First-principles data

* Be$_{2}$BiLi$_{2}$P [P4mm, tetragonal]: r2SCAN meta-GGA conduction-band effective mass 0.32 m_0
* CsAlSe3 [Cc]: BEEF-vdW transverse elastic wave velocity in the polycrystal 1.039 km s⁻¹, θ$_{D}$ from the mean sound velocity 105.2 K
* CaNa$_{2}$SSnTe$_{3}$ [Cm, monoclinic], (100)-plane biaxial strain: +2%: DFT (PBEsol) atomic volume 37 Å³ per atom
* WAl [P4/nmm], on the lattice of WSi: DFT (PBEsol) (remark: without LO-TO splitting) ω$_{max}$(Γ) 426 cm^-1
* K$_{2}$Li$_{2}$O$_{4}$Pt [C2/m, monoclinic]: SevenNet-0 (machine-learned potential) atomic volume 13 Å³ per atom
* niobium dioxyfluoride [Cc, monoclinic]: rVV10 (remark: without LO-TO splitting) ω$_{max}$(Γ) 950 cm^-1
* KTbS2 [R-3m]: DFT (PBEsol) total magnetic moment per atom 1.5 Bohr magnetons per atom
* La$_{2}$PdSi$_{3}$ [Pmm2, orthorhombic], (001)-plane biaxial strain: +2%: PET-MAD-S 1.6 (machine-learned potential) (remark: without LO-TO splitting) ω$_{max}$(Γ) 381 cm^-1
* ClLaTe [P6$_{3}$mc, hexagonal]: PBE0@PBE calculated electronic band gap 4.1 eV
* SrMg2P2O8 [R-3], on the lattice of BaMg2P2O8: r2SCAN meta-GGA lowest zone-center optical phonon frequency (negative if imaginary) 37.15 cm^-1, orientationally averaged electronic relative permittivity ε$_{r}$,∞ 2.644, isotropically averaged refractive index n(λ → ∞) 1.626, optical birefringence (extraordinary minus ordinary) 0.000
* Al$_{8}$NiPt$_{3}$ [Pm$\bar{3}$m, cubic]: DFT (PBEsol) lowest zone-center optical phonon frequency (negative if imaginary) 104.7 cm^-1
* I$_{2}$OSr$_{2}$ [Ibam, orthorhombic]: DFT (PBEsol) orientationally averaged electronic relative permittivity ε$_{r}$,∞ 4.115, isotropically averaged refractive index n(λ → ∞) 2.029
* Ta2VFeCo2 [C2/m]: HSE06 hybrid DFT atomic volume 13 Å³ per atom
* Mg2SeTe [R-3m]: PET-OMat-S (machine-learned potential) Hill shear modulus 35.03 GPa, polycrystalline Young's modulus (Hill) 86.01 GPa, second-order elastic constant C$_{11}$ 99.83 GPa, second-order elastic constant C$_{12}$ 29.59 GPa, second-order elastic constant C$_{13}$ 29.08 GPa, second-order elastic constant C$_{33}$ 98.26 GPa
* tetragonal YNbO4 [I41/a], -0.75% uniaxial strain along [001]: r2SCAN meta-GGA lowest zone-center optical phonon frequency (negative if imaginary) 112.1 cm^-1, orientationally averaged electronic relative permittivity ε$_{r}$,∞ 4.437, isotropically averaged refractive index n(λ → ∞) 2.106, optical birefringence (extraordinary minus ordinary) -0.067
* Fe$_{5}$Ga$_{2}$Ni [I4/mmm, tetragonal], (100)-plane biaxial strain: -2%: r2SCAN meta-GGA total magnetic moment per atom 1.6 Bohr magnetons per atom